Simulation summary

Substitutional I on the Se site in ZrSn$_2$S$_4$Se$_2$ (space group C2/m) (substituted fraction x = 1/12) was studied in HSE06+D3(BJ), where its theoretical largest energy gap near the Fermi level equals 1.072 eV and its theoretical HOMO-LUMO energy gap ΔE$_{HL}$ equals 0.000 eV.
The (001) facet of VGe$_2$O$_6$ (space group C2/c) (5.2 Å thick film) was studied in HSE12s, where its maximum site-projected spin moment equals 0.170 μB.
The (110) surface of Fe5Sb4 (space group I4/m) (13.1 Å film) was studied in DFT-PBEsol, where its DOS near E$_F$ (about ±0.2 eV) equals 0.950 states/eV per atom, its spin polarization around the Fermi energy equals -34.31 % and its maximum site-projected spin moment equals 2.067 μB.
The (110) facet of CrGeO$_4$ (space group I4$_1$md) (6.6 Å thick film) was studied in HSEsol, where its maximum site-projected spin moment equals 1.990 μB.
Within r2SCAN+D3(BJ)-ATM+SOC, a neutral Ba vacancy (site 1 of 2) in Ba$_3$ScHf$_2$O$_9$ (space group P$\bar{3}$m1) (30-atom supercell, referenced to the pure elements) is found to have a defect formation energy of 10.4 eV.
Within DFT (r2SCAN), a neutral In vacancy in Cs$_2$InCrI$_6$ (space group Fm$\bar{3}$m) (calculated in a cell of 40 atoms) (remark: not the ground state; doubtful: the moment doesn't fit the electron count, so bands are partly filled on this k-mesh) is found to have a net spin magnetisation per cell of 12.25 μB and a maximum site-projected spin moment of 3.333 μB.
Within optB88-vdW, the (010) facet of Sb$_2$Se$_3$ (space group P2$_1$/m) (6.0 Å thick film) is found to have an electron affinity of 4.8 eV. In experiments on Sb2Se3 (Pnma), the electron affinity is 4.15 eV.
A neutral H interstitial defect in Hf$_4$C$_3$S (space group R$\bar{3}$m) (32-atom supercell, referenced to the pure elements) was studied in MACE-MPA-0 (machine-learned potential), where its defect formation energy equals 1.2 eV.
Within hybrid DFT (HSE06), ZrSnSiGeO$_8$ (space group I$\bar{4}$m2) is found to have an elastic stiffness c44 of 89.54 GPa, an excess enthalpy over a mechanical mixture of I$\bar{4}$m2 Sn$_2$SiGeO$_8$ and I$\bar{4}$m2 Zr$_2$SiGeO$_8$ of 1.483 meV/atom, a Poisson's ratio (Hill) of 0.308, a longitudinal sound velocity v$_l$ (polycrystalline) of 7.857 km s⁻¹, a v$_t$ (polycrystal) of 4.138 km s⁻¹ and an elastic-constant Debye temperature T$_D$ of 616.0 K.
The (100) surface of LaBiO3 (space group Pnma) (12.9 Å film) was studied in DFT (r2SCAN), where its E$_{surf}$ equals 0.7 J/m².
Within DFT (r2SCAN), substitutional Ru on the Ir site in MgTaIrZn (space group F$\bar{4}$3m) (substituted fraction x = 1/8) is found to have a ΔE$_{sub}$ of 1.0 eV.
Neutral antisite Ta on the Mo sublattice (site 2 of 2) in TaWMo$_2$N$_4$ (space group C2) (calculated in a cell of 24 atoms) was studied in HSEsol, where its DOS near E$_F$ (about ±0.4 eV) equals 0.393 states/eV per atom.